Calculated properties

We ran r2SCAN on a neutral missing B atom (v_B) in Al2 B6 Sc1 (P6/mmm) (54 atoms per supercell) and found that its average displacement of first-nearest-neighbor atoms away from the defect site is 0.077 Å and its maximum displacement of a host atom from its unrelaxed position is 0.101 Å.

When neutral Sb on the Pd site (Sb_Pd) (site 3 of 5) in Au3 Pd12 Sb1 (P4/mmm) (32 atoms per supercell) is calculated with r2SCAN, the average displacement of first-nearest-neighbor atoms away from the defect site is 0.002 Å and the maximum displacement of a host atom from its unrelaxed position is 0.040 Å.

We ran r2SCAN on a neutral missing O atom (v_O) in Hf1 K2 O6 Te1 (Fm-3m) (40 atoms per supercell) and found that its average displacement of first-nearest-neighbor atoms away from the defect site is 0.033 Å and its maximum displacement of a host atom from its unrelaxed position is 0.267 Å.

We ran r2SCAN on a neutral missing Sb atom (v_Sb) in As1 Ga1 In2 Sb2 (I-4m2) (30 atoms per supercell) and found that its average displacement of first-nearest-neighbor atoms away from the defect site is -0.018 Å and its maximum displacement of a host atom from its unrelaxed position is 0.690 Å.

When a neutral missing Nb atom (v_Nb) (site 2 of 5) in Nb14 Rh1 Ta1 (P4/mmm) (32 atoms per supercell) is calculated with r2SCAN, the average displacement of first-nearest-neighbor atoms away from the defect site is -0.091 Å and the maximum displacement of a host atom from its unrelaxed position is 0.094 Å.

When a neutral missing Ag atom (v_Ag) in Ag1 Ca2 Ga5 (P21/m) (32 atoms per supercell) is calculated with PBEsol, the average displacement of first-nearest-neighbor atoms away from the defect site is -0.184 Å and the maximum displacement of a host atom from its unrelaxed position is 0.301 Å.

We ran r2SCAN on a neutral missing Au atom (v_Au) in Au1 Sb1 Sn1 (P3m1) (27 atoms per supercell) (remark: doubtful: the cell, or its vacuum, may be too small for this result) and found that its average displacement of first-nearest-neighbor atoms away from the defect site is 0.138 Å and its maximum displacement of a host atom from its unrelaxed position is 0.512 Å.

When a neutral missing As atom (v_As) (5-fold site) in As3 In1 Ir4 La2 (P-4m2) (30 atoms per supercell) is calculated with r2SCAN, the average displacement of first-nearest-neighbor atoms away from the defect site is 0.054 Å and the maximum displacement of a host atom from its unrelaxed position is 0.584 Å.

When a neutral missing Te atom (v_Te) (site 3 of 4) in Ge5 Sn1 Te6 (Pm) (24 atoms per supercell) is calculated with r2SCAN, the average displacement of first-nearest-neighbor atoms away from the defect site is -0.786 Å and the maximum displacement of a host atom from its unrelaxed position is 3.495 Å.

We ran PBEsol on a neutral S vacancy (site 3 of 4) in Cd7S4Se3 (R3m) (42-atom cell) and found that its average displacement of first-nearest-neighbor atoms away from the defect site is -0.259 Å and its maximum displacement of a host atom from its unrelaxed position is 0.709 Å.

When a neutral missing F atom (v_F) in zhangpeishanite (BaFCl) (24 atoms per supercell) is calculated with r2SCAN, the average displacement of first-nearest-neighbor atoms away from the defect site is 0.024 Å and the maximum displacement of a host atom from its unrelaxed position is 0.024 Å.

When a neutral missing Pb atom (v_Pb) (site 1 of 2) in Pb3 S4 Sn1 (Pmn21) (32 atoms per supercell) is calculated with HSE06, the average displacement of first-nearest-neighbor atoms away from the defect site is 0.280 Å and the maximum displacement of a host atom from its unrelaxed position is 0.809 Å.